According to HSE06 on r²SCAN+rVV10 geometries, a 4-layer stack of InSe in AbbA CaaC BccB CbbC stacking (site order: bottom to top, uppercase = anion) (remark: not checked against measurements) has a V_2 − V_1 (mean electrostatic potential at each layer's atoms, layers numbered from the bottom) of 13.2 mV, a V_3 − V_2 (mean electrostatic potential at each layer's atoms, layers numbered from the bottom) of -0.7 mV and a V_4 − V_3 (mean electrostatic potential at each layer's atoms, layers numbered from the bottom) of -14.1 mV. According to DFT-LDA, a 5-layer stack of WSe2 in AbA BcB CaC AbA BcB stacking (sites lettered from the bottom, anions in capitals) (remark: not checked against measurements) has a V_2 − V_1 (mean electrostatic potential at each layer's atoms, layers numbered from the bottom) of -52.2 mV, a V_3 − V_2 (mean electrostatic potential at each layer's atoms, layers numbered from the bottom) of -65.8 mV, a V_4 − V_3 (mean electrostatic potential at each layer's atoms, layers numbered from the bottom) of -65.6 mV and a V_5 − V_4 (mean electrostatic potential at each layer's atoms, layers numbered from the bottom) of -78.1 mV. At the r²SCAN+rVV10 level, a 4-layer stack of BN in Ab Ba Ab Ba stacking (site order: bottom to top, uppercase = anion) (remark: not checked against measurements) shows a V_2 − V_1 (mean electrostatic potential at each layer's atoms, layers numbered from the bottom) of 26.0 mV, an electron transfer into layer 2 from the underlying layer 1 of -0.17 ×10¹² cm⁻², a V_3 − V_2 (mean electrostatic potential at each layer's atoms, layers numbered from the bottom) of 0.0 mV, an electron transfer into layer 3 from the underlying layer 2 of 0.00 ×10¹² cm⁻², a V_4 − V_3 (mean electrostatic potential at each layer's atoms, layers numbered from the bottom) of -26.0 mV and an electron transfer into layer 4 from the underlying layer 3 of 0.17 ×10¹² cm⁻². At the rev-vdW-DF2 with spin-orbit coupling level, a stack of α-In2Se3-type Ga2Se3 (fourfold side down), α-In2Se3-type Ga2Se3 (fourfold side up) and α-In2Se3-type Ga2Se3 (fourfold side up) (bottom to top) in AbBcA BaCcB CbAaC stacking (sites lettered from the bottom, anions in capitals) (remark: not checked against measurements; rough, as the gap is nearly or fully closed) shows a V_2 − V_1 (mean electrostatic potential at each layer's atoms, layers numbered from the bottom) of -4.2 mV and a V_3 − V_2 (mean electrostatic potential at each layer's atoms, layers numbered from the bottom) of 854.4 mV.